Calculated properties

detailed balance with unit sticking on RPBE//rev-vdW-DF2 run on C₂H₄ adsorbed on Al/Cu-terminated η2-CuAl(001) (axes b < c < a) (remark: the same calculation in rev-vdW-DF2 missed its lab check on binding energies) finished: log₁₀ of the desorption rate coefficient in s⁻¹ at 200 °C = 8.6, log₁₀ of the desorption rate coefficient in s⁻¹ at 300 °C = 10.0, log₁₀ of the desorption rate coefficient in s⁻¹ at 400 °C = 11.0
detailed balance with unit sticking on optB88-vdW//rev-vdW-DF2 run on CF₂O* on Pt(111) (remark: the same calculation in rev-vdW-DF2 missed its lab check on binding energies) finished: log₁₀ of the desorption rate coefficient in s⁻¹ at 200 °C = 12.5, log₁₀ of the desorption rate coefficient in s⁻¹ at 300 °C = 12.8, log₁₀ of the desorption rate coefficient in s⁻¹ at 400 °C = 13.0
detailed balance with unit sticking on r2SCAN+rVV10//rev-vdW-DF2 run on AlF3 adsorbed on Rh(100) (remark: the same calculation in rev-vdW-DF2 missed its lab check on binding energies) finished: log₁₀ of the desorption rate coefficient in s⁻¹ at 200 °C = -2.0, log₁₀ of the desorption rate coefficient in s⁻¹ at 300 °C = 1.0, log₁₀ of the desorption rate coefficient in s⁻¹ at 400 °C = 3.1
detailed balance with unit sticking on RPBE//rev-vdW-DF2 run on AlI₃ adspecies on the Al termination of NiAl(100) (remark: the same calculation in rev-vdW-DF2 missed its lab check on binding energies; some starts fell apart, so it may be short-lived) finished: log₁₀ of the desorption rate coefficient in s⁻¹ at 200 °C = -2.1, log₁₀ of the desorption rate coefficient in s⁻¹ at 300 °C = 1.1, log₁₀ of the desorption rate coefficient in s⁻¹ at 400 °C = 3.3
detailed balance with unit sticking on r2SCAN+rVV10//rev-vdW-DF2 run on SiCl₂F₂ adsorbed on Si-terminated ZrSi₂(021) (c < a < b) (remark: the same calculation in rev-vdW-DF2 missed its lab check on binding energies) finished: log₁₀ of the desorption rate coefficient in s⁻¹ at 200 °C = 13.2, log₁₀ of the desorption rate coefficient in s⁻¹ at 300 °C = 13.6, log₁₀ of the desorption rate coefficient in s⁻¹ at 400 °C = 13.8
detailed balance with unit sticking on RPBE//rev-vdW-DF2 run on AlF₃ adspecies on the Al termination of Ni₂Al₃(101̄1) (remark: the same calculation in rev-vdW-DF2 missed its lab check on binding energies) finished: log₁₀ of the desorption rate coefficient in s⁻¹ at 200 °C = -4.4, log₁₀ of the desorption rate coefficient in s⁻¹ at 300 °C = -0.8, log₁₀ of the desorption rate coefficient in s⁻¹ at 400 °C = 1.7
detailed balance with unit sticking on r2SCAN+rVV10//rev-vdW-DF2 run on SiBrI₃ adspecies on the Si termination of Mo₅Si₃(110) (remark: the same calculation in rev-vdW-DF2 missed its lab check on binding energies) finished: log₁₀ of the desorption rate coefficient in s⁻¹ at 200 °C = -8.4, log₁₀ of the desorption rate coefficient in s⁻¹ at 300 °C = -3.9, log₁₀ of the desorption rate coefficient in s⁻¹ at 400 °C = -0.8
detailed balance with unit sticking on optB88-vdW//rev-vdW-DF2 run on AlCpI2 adsorbed on Al/Cu-terminated θ-CuAl2(101) (remark: the same calculation in rev-vdW-DF2 missed its lab check on binding energies) finished: log₁₀ of the desorption rate coefficient in s⁻¹ at 200 °C = -3.7, log₁₀ of the desorption rate coefficient in s⁻¹ at 300 °C = -0.1, log₁₀ of the desorption rate coefficient in s⁻¹ at 400 °C = 2.4
detailed balance with unit sticking on r2SCAN+rVV10//rev-vdW-DF2 run on Si(CH₃)₃(OH)* on W(110) (remark: the same calculation in rev-vdW-DF2 missed its lab check on binding energies) finished: log₁₀ of the desorption rate coefficient in s⁻¹ at 200 °C = 4.4, log₁₀ of the desorption rate coefficient in s⁻¹ at 300 °C = 6.5, log₁₀ of the desorption rate coefficient in s⁻¹ at 400 °C = 8.0
detailed balance with unit sticking on optB88-vdW//rev-vdW-DF2 run on SiFI₃ on a C54 TiSi₂(131) surface terminated by both Si and Ti atoms (indexed with a < b < c) (remark: the same calculation in rev-vdW-DF2 missed its lab check on binding energies; an adsorbate has partly split; close to its periodic image, so may depend on the cell's size; some starts fell apart, so it may be short-lived) finished: log₁₀ of the desorption rate coefficient in s⁻¹ at 200 °C = -11.3, log₁₀ of the desorption rate coefficient in s⁻¹ at 300 °C = -6.5, log₁₀ of the desorption rate coefficient in s⁻¹ at 400 °C = -3.1
detailed balance with unit sticking on RPBE//rev-vdW-DF2 run on RuCl₃ adsorbed on RuAl(110) exposing both Al and Ru atoms (remark: the same calculation in rev-vdW-DF2 missed its lab check on binding energies; some starts fell apart, so it may be short-lived) finished: log₁₀ of the desorption rate coefficient in s⁻¹ at 200 °C = -13.8, log₁₀ of the desorption rate coefficient in s⁻¹ at 300 °C = -8.2, log₁₀ of the desorption rate coefficient in s⁻¹ at 400 °C = -4.2
detailed balance with unit sticking on r2SCAN+rVV10//rev-vdW-DF2 run on HN(CH3)2 adsorbed on Ni/Si-terminated NiSi(010) (axes b < a < c) (remark: the same calculation in rev-vdW-DF2 missed its lab check on binding energies) finished: log₁₀ of the desorption rate coefficient in s⁻¹ at 200 °C = 0.4, log₁₀ of the desorption rate coefficient in s⁻¹ at 300 °C = 3.3, log₁₀ of the desorption rate coefficient in s⁻¹ at 400 °C = 5.3
detailed balance with unit sticking on RPBE//rev-vdW-DF2 run on HfI4 adsorbed on Si-terminated HfSi(210) (axes b < c < a) (remark: the same calculation in rev-vdW-DF2 missed its lab check on binding energies) finished: log₁₀ of the desorption rate coefficient in s⁻¹ at 200 °C = 3.1, log₁₀ of the desorption rate coefficient in s⁻¹ at 300 °C = 5.6, log₁₀ of the desorption rate coefficient in s⁻¹ at 400 °C = 7.3
detailed balance with unit sticking on r2SCAN+rVV10//rev-vdW-DF2 run on SiCl3CH3 adsorbed on Mo/Si-terminated tetragonal MoSi2(110) (remark: the same calculation in rev-vdW-DF2 missed its lab check on binding energies) finished: log₁₀ of the desorption rate coefficient in s⁻¹ at 200 °C = 0.8, log₁₀ of the desorption rate coefficient in s⁻¹ at 300 °C = 3.5, log₁₀ of the desorption rate coefficient in s⁻¹ at 400 °C = 5.4
detailed balance with unit sticking on optB88-vdW//rev-vdW-DF2 run on AlH2(dmap) adsorbed on Ni(111), dmap: 1-dimethylamino-2-propoxide (remark: the same calculation in rev-vdW-DF2 missed its lab check on binding energies; some starts fell apart, so it may be short-lived) finished: log₁₀ of the desorption rate coefficient in s⁻¹ at 200 °C = -7.0, log₁₀ of the desorption rate coefficient in s⁻¹ at 300 °C = -2.7, log₁₀ of the desorption rate coefficient in s⁻¹ at 400 °C = 0.3
detailed balance with unit sticking on rev-vdW-DF2 run on C6H6 adsorbed on Ir(100) (remark: this method missed its lab check on binding energies) finished: log₁₀ of the desorption rate coefficient in s⁻¹ at 200 °C = -15.5, log₁₀ of the desorption rate coefficient in s⁻¹ at 300 °C = -9.8, log₁₀ of the desorption rate coefficient in s⁻¹ at 400 °C = -5.8